| Formula | Case | Functional | Remark | Result |
|---|---|---|---|---|
| clean (0001) surface of ruthenium | Si atom (in C2H6NSi; bonded to N, and to 3 Ru of the surface) of reacted SiH3(NMe2) (split into C2H6NSi (on Ru) and 3 × H (on Ru)), coverage 0.99 per nm² | PBEsol ΔSCF on r2SCAN+rVV10 geometries | its lab check passed, but had no case like this; other products may be lower | Si 2p3/2 core-level binding energy relative to E<sub>F</sub> (calibrated against one experimental peak) 99.65 eV |
| bare NiSi(010), in the setting Pnma, whose b is the shortest axis | surface Si atom (bonded to H, 4 Ni and Si; 0.1 Å above the adsorbate-free surface's top heavy atom) beside reacted HBr (split into Br (on Si) and H (on Si)), coverage 0.89 per nm² | RPBE ΔSCF on r2SCAN+rVV10 geometries | its lab check passed, but had no case like this; the thin slab distorts; the surface is metastable, as it has a lower form; other products may be lower | Si 2p3/2 core-level binding energy relative to E<sub>F</sub> (calibrated against one experimental peak) 99.23 eV; Si 2p3/2 core-level shift with respect to the substrate line -0.45 eV |